* rhombohedral ZnIn$_2$S$_4$: r2SCAN+rVV10 crystal density 4.42 g/cc, E$_{hull}$ (compound itself excluded from the hull) 79 meV/atom, energy of cohesion 3.51 eV per atom [expt.: density 4.38 g/cm³ ((III)a layered polytype)]
* CaScSi (space group I4/mmm): r2SCAN meta-GGA crystal density 2.56 g/cc, E$_{hull}$ (compound itself excluded from the hull) 67 meV/atom, energy of cohesion 4.18 eV per atom, DOS at E$_F$ 0.42 per eV per atom
* Zn$_2$InSbO$_6$ (space group R3): r2SCAN meta-GGA crystal density 6.79 g/cc, E$_{hull}$ (compound itself excluded from the hull) 13 meV/atom, energy of cohesion 4.17 eV per atom
* BaSn$_2$Te$_2$S (space group Imm2): r2SCAN meta-GGA crystal density 5.51 g/cc, E$_{hull}$ (compound itself excluded from the hull) 57 meV/atom, energy of cohesion 3.61 eV per atom
* Mo$_2$N (space group P6$_3$/mmc): DFT (PBEsol) crystal density 9.65 g/cc, DOS at E$_F$ 0.86 per eV per atom [expt.: Mo2N (fcc, Fm-3m): density 9.46 g/cm³]
* CaBi (space group P6$_3$/mmc): r2SCAN meta-GGA crystal density 5.95 g/cc, E$_{hull}$ (compound itself excluded from the hull) -14 meV/atom, energy of cohesion 3.12 eV per atom, DOS at E$_F$ 0.26 per eV per atom
* Lu2NCl2 (space group P-3m1): r2SCAN+rVV10 crystal density 7.67 g/cc, E$_{hull}$ (compound itself excluded from the hull) -23 meV/atom, energy of cohesion 5.61 eV per atom, DOS at E$_F$ 0.22 per eV per atom
* Y2RuPd (space group Fm-3m): r2SCAN meta-GGA crystal density 7.86 g/cc, E$_{hull}$ (compound itself excluded from the hull) 42 meV/atom, energy of cohesion 5.28 eV per atom, DOS at E$_F$ 0.40 per eV per atom
* ordered MgSn$_{0.5}$Ge$_{0.5}$P$_2$ (space group I-4): DFT-LDA crystal density 3.31 g/cc
* ErAlWO$_6$ (space group P312): r2SCAN meta-GGA crystal density 7.58 g/cc, E$_{hull}$ (compound itself excluded from the hull) 28 meV/atom
* Li2MgSnTe4 (space group I-4): r2SCAN meta-GGA crystal density 4.18 g/cc, E$_{hull}$ (compound itself excluded from the hull) -13 meV/atom, energy of cohesion 2.95 eV per atom
* PbThTe (space group I4/mmm): DFT (PBEsol) crystal density 10.62 g/cc, DOS at E$_F$ 0.30 per eV per atom
* BeB2 (space group R3m): DFT (PBEsol) crystal density 2.28 g/cc, DOS at E$_F$ 0.04 per eV per atom [expt.: BeB2 (hexagonal, P6/mmm): density 2.42 g/cm³ (theoretical density)]
* PrPd2Hg4Tl3 (space group I-4m2): r2SCAN+rVV10 crystal density 12.29 g/cc, E$_{hull}$ (compound itself excluded from the hull) 41 meV/atom, DOS at E$_F$ 0.37 per eV per atom
* Ni2B (space group I4/mcm): r2SCAN meta-GGA crystal density 8.32 g/cc, E$_{hull}$ (compound itself excluded from the hull) -20 meV/atom, energy of cohesion 5.45 eV per atom, DOS at E$_F$ 0.57 per eV per atom [expt.: density 8.05 g/cm³ (tetragonal, theoretical density from lattice)]
* Pb$_3$O$_2$(TeO$_3$) (space group Cmc2$_1$): r2SCAN meta-GGA crystal density 7.80 g/cc, E$_{hull}$ (compound itself excluded from the hull) -7 meV/atom, energy of cohesion 4.01 eV per atom [expt.: Pb3O2(TeO3) (cubic): density 6.48 g/cm³ (powder)]
* KNb$_3$O$_8$ (space group Cmcm): r2SCAN meta-GGA crystal density 4.08 g/cc, E$_{hull}$ (compound itself excluded from the hull) 4 meV/atom, energy of cohesion 6.42 eV per atom
* CaRh (space group Pm-3m): r2SCAN meta-GGA crystal density 6.10 g/cc, E$_{hull}$ (compound itself excluded from the hull) 130 meV/atom, energy of cohesion 4.02 eV per atom, DOS at E$_F$ 0.53 per eV per atom
* NaAsS$_2$ (space group Fdd2): DFT (PBEsol) crystal density 3.20 g/cc [expt.: NaAsS2 (monoclinic, P21/c): density 2.86 g/cm³ (directly measured density)]
* tetragonal CrB: r2SCAN meta-GGA crystal density 6.33 g/cc, E$_{hull}$ (compound itself excluded from the hull) -66 meV/atom, energy of cohesion 5.26 eV per atom, DOS at E$_F$ 0.47 per eV per atom [expt.: density 6200 kg/m³, or 6.2 g/cm³ (tetragonal)]
* Cs3RhCl2F4 (space group I4/m): r2SCAN+rVV10 crystal density 4.35 g/cc, E$_{hull}$ (compound itself excluded from the hull) 56 meV/atom, energy of cohesion 3.76 eV per atom
* CuReO$_3$F$_2$ (space group P2$_1$/m): r2SCAN meta-GGA crystal density 6.14 g/cc, E$_{hull}$ (compound itself excluded from the hull) 35 meV/atom, energy of cohesion 4.86 eV per atom
* YPd$_2$Be$_5$ (space group C2/m): r2SCAN meta-GGA crystal density 5.83 g/cc, E$_{hull}$ (compound itself excluded from the hull) 72 meV/atom, DOS at E$_F$ 0.38 per eV per atom
* K$_2$UO$_4$ (space group I4/mmm): r2SCAN meta-GGA crystal density 5.08 g/cc, E$_{hull}$ (compound itself excluded from the hull) -65 meV/atom, energy of cohesion 5.50 eV per atom